Calculated properties

compound & space group & method & remark & net moment [μB/atom] \\
\hline
Cs$_{18}$Br$_{19}$ & P2/m & r2SCAN+rVV10 & - & 0.00 \\
Cs$_3$Sc$_8$Hf$_4$O$_8$N$_8$ & R32 & r2SCAN+rVV10 & - & 0.00 \\
W$_2$Pt$_5$Cu$_2$ & I4/mmm & DFT-r2SCAN & - & 0.00 \\
CuNi$_2$Se$_6$ & Pnnm & DFT-r2SCAN & - & 0.00 \\
CsAg$_3$I$_4$ & C2/m & r2SCAN+rVV10 & - & 0.00 \\
InAlSe$_2$ & Pnma & r2SCAN+rVV10 & - & 0.00 \\
Zn$_2$SeF$_2$ & P$\bar{4}$m2 & r2SCAN+rVV10 & - & 0.00 \\
YBi$_7$O$_{12}$ & P1 & DFT-r2SCAN & - & 0.00 \\
TiVW2 & Fm-3m & DFT-r2SCAN & - & 0.00 \\
Bi$_3$V$_2$Br$_4$ & P$\bar{1}$ & r2SCAN+rVV10 & - & 0.00 \\
AgMnTeO6 & P-31c & DFT-r2SCAN & - & 0.22 \\
Cs$_2$MgGeTe$_4$ & I$\bar{4}$2m & HSE06+D3 & - & 0.00 \\
Ba$_2$Nd$_2$Cd$_2$H & P$\bar{4}$m2 & r2SCAN+rVV10 & 4f moments left out & 0.00 \\
NaBaTiTaO$_6$ & F$\bar{4}$3m & DFT-HSE06 & - & 0.00 \\
Bi$_4$Ge$_6$O$_{17}$Se & P1 & r2SCANh & - & 0.00 \\
YHf5S8 & Cm & revTPSS & - & 0.00 \\
InAlSb2 & P-4m2 & r2SCAN+rVV10 & - & 0.00 \\
Ni$_{12}$ZnSb$_3$ & P4/mmm & DFT-r2SCAN & the magnetic order is undecided & 0.06 \\
CsKO & P2$_1$3 & r2SCAN+rVV10 & - & 0.00 \\
Ta$_6$W$_5$Pb$_2$ & I4/mmm & DFT-r2SCAN & - & 0.00 \\
Na$_{18}$MnV$_5$Cl$_{36}$ & P$\bar{1}$ & DFT-HSE06 & the magnetic order is undecided & 0.23 \\
PtTi13O28 & C2 & r2SCAN+U & - & 0.00 \\
Bi$_3$ScS$_6$ & Ia$\bar{3}$ & r2SCAN+rVV10 & - & 0.00 \\
Ag$_5$Fe$_4$Ga$_3$Se$_{12}$ & P1 & DFT-r2SCAN & - & 0.00 \\
YPd$_5$Te & P4/mmm & DFT-r2SCAN & - & 0.00 \\
CdAl$_4$As$_4$S & R3m & DFT-r2SCAN & - & 0.00 \\
Ta$_4$AgSe$_2$ & P$\bar{4}$m2 & r2SCAN+rVV10 & - & 0.00 \\
CaFe$_3$Ni$_2$ & P6/mmm & DFT-r2SCAN & - & 1.61 \\
Ba2YO3 & P4/nmm & r2SCAN+rVV10 & the magnetic order is undecided & 0.14 \\
Ag$_3$Sn$_2$Si$_3$P$_6$ & I$\bar{4}$3m & r2SCAN+rVV10 & - & 0.00 \\
Li$_{11}$Zr$_{24}$N$_{36}$ & Pmmm & DFT-r2SCAN & - & 0.00 \\
ZrF$_2$ & P6$_3$/mmc & HSE06+D3 & - & 0.00 \\